r2SCAN+rVV10//rev-vdW-DF2 gives Ru(acac)2(CO)2* → Ru(CH3C(O)CHC(CH2)O)(acac)(CO)2* + H* on Ru(0001) with 4.4 C2H5 nm⁻² preadsorbed (1.59 nm² cell, acac: acetylacetonate) (remark: the same calculation in rev-vdW-DF2 missed its lab check on clean surfaces' barriers; the layer rearranges into a higher form than its reference, and a lower one may exist; the search may have missed a lower arrangement of the layer; the top lies below the separated reactants or products) an activation barrier from the adsorbed reactant of -0.10 eV and an energy of the transition state less that on the clean surface, both relative to the gas of 1.47 eV.
HSE06 + one-dimensional multiphonon theory gives a vacancy of Ge next to interstitial H in zinc-blende SiGe [F-43m] (an ordered alloy, net spin 0 μB at charge -1 and 1 μB at charge -2) (remark: the same atoms are lower as another defect; the spin is unsure; such values missed their lab check badly, and real capture can be far faster) a direct multiphonon capture cross-section at 300 K (electron capture at charge -1) of 1.7e-16 cm², a direct multiphonon capture cross-section at 150 K (electron capture at charge -1) of 9.4e-17 cm², a direct multiphonon capture cross-section at 450 K (electron capture at charge -1) of 2e-16 cm², a direct multiphonon capture coefficient at 300 K (electron capture at charge -1) of 3.4e-09 cm³/s and an activation energy of the capture cross-section near 300 K (electron capture at charge -1) of 0.01 eV.
PBEsol on HSE06 geometries predicts that H_i–Ga_Al in θ-aluminium oxide (charge 0, spin 1/2, on the Al site with 4 O at a mean 1.77 Å, about C1 symmetry, nucleus: H with 1 O at 1.49 Å, part of the defect and with the most spin) (remark: this charge is never the stable one) has an isotropic ¹H hyperfine coupling a of 783 MHz, an axial ¹H hyperfine coupling b (A∥ = a + 2b) of 7.85 MHz and a net spin on the atom (in its Voronoi cell) of 0.471 electrons.
DFT-r2SCAN predicts that an O atom (bonded to 3 In and 1 Zn; 2.87 Å from the defect) at an O vacancy holding one H (charge -1; as H on metal; the missing O was bonded to 2 In, 1 Ga and 1 Zn; nearest metals Zn at 2.0 Å, In at 2.2 Å, In at 2.3 Å, Ga at 2.5 Å and Ga at 3.3 Å) in amorphous In-Ga-Zn oxide (In:Ga:Zn = 4:1:1) (remark: such values missed their lab check; a learned potential made the glass; it may ionize in a larger cell; metals trap two of the electrons, and in HSE06 such forms are almost never as stable as charge +1) has a quadrupole coupling C_Q of ¹⁷O of 3.83 MHz and a field-gradient asymmetry η of 0.43.